AlN (P63mc), Si on Al's site at the I1 stacking fault on (0001), charge +1 / PBEsol on r2SCAN geometries (remark: not checked against measurements) / dopant segregation energy at the site closest to the fault plane, taken from the side of the polar fault with the lower dopant energy, negative values meaning segregation is favored: 0.066 eV / minimum segregation energy over sites near the planar fault, for the side of the polar fault on which the defect has the lower energy, negative if bound to the fault: 0.009 eV
the gas-phase reaction ZrCl3Br → ZrCl2Br + Cl / a collision-limit estimate on r2SCAN-D4//PBE0-D3(BJ) (remark: not checked against measurements) / upper limit of log10 k∞ (k∞ in s⁻¹) at 200 °C: -35.8 / upper limit of log10 k∞ (k∞ in s⁻¹) at 300 °C: -26.6 / upper limit of log10 k∞ (k∞ in s⁻¹) at 400 °C: -20.1
Mg adatom on porous free-standing graphene lacking one six-atom ring, the 6 dangling-bond edge atoms each capped by one F, where it lands / r2SCAN+rVV10 (remark: this method missed its lab check) / out-of-plane distance from the centre plane of the sheet: 1.89 Å
hcp Ru (11-24)[1-100] symmetrical tilt grain boundary containing C, interstitial, 1.55 solute atoms per nm² / r2SCAN + Landauer transport (remark: this method missed its lab check on pure metals' clean boundaries; may not be converged) / additional specific resistance due to the solute: -0.095 fΩ m² / RA product: 0.648 fΩ m² / mean probability of electron backscattering at the interface: 53.3 % / Landauer conductance per unit area: 0.8225 ×10¹⁵ S/m²
Al$_{3}$Sc (Pm-3m), antisite scandium on the aluminum sublattice / r2SCAN + dilute-defect thermodynamics with r2SCAN vibrations (remark: not checked against measurements) / log₁₀ of the thermal-equilibrium defect concentration per lattice site at 400 °C at exact stoichiometry: -11.8 / log10 of the equilibrium defect site fraction (per lattice site) at 400 °C, 0.2 at.% Al excess: -21.4 / log10 of the equilibrium defect site fraction (per lattice site) at 400 °C, 0.2 at.% Sc excess: -2.7
gaseous AlH2(SiMe3)⁻, doublet, anion of: dihydrido(trimethylsilyl)aluminium / ωB97X-D3(BJ) / Al–H distance (center to ligand): 1.635 Å / Al–Si distance: 2.461 Å / θ(H–Al–H): 112 degrees / bond angle ∠(H–Al–Si): 112 degrees
gas-phase ion-pair formation e⁻ + SiBr(OMe)2 → SiBr(OMe)⁻ + OCH3⁺ (rearranged) + e⁻ / CCSD(T)//ωB97X-D3(BJ) (remark: not checked against measurements) / thermochemical reaction threshold ΔE(0 K): 9.46 eV
reaction Ti(CH3CH(CH2)CH3)(CH3)Cl2* → Ti(CH3C(CH2)CH3)(CH3)Cl2* + H* on Al-terminated γ-TiAl(110) / harmonic transition-state theory on optB88-vdW//rev-vdW-DF2 (remark: the same calculation in rev-vdW-DF2 missed its lab check on barriers; further bonds break past the saddle) / log10 k$_{f}$(200 °C) in s⁻¹: 4.9 / log10 k$_{f}$(300 °C) in s⁻¹: 6.4 / log10 k$_{f}$(400 °C) in s⁻¹: 7.4 / lg(k$_{rev}$/s⁻¹) at 300 °C, site-normalised, unit coverages: 6.9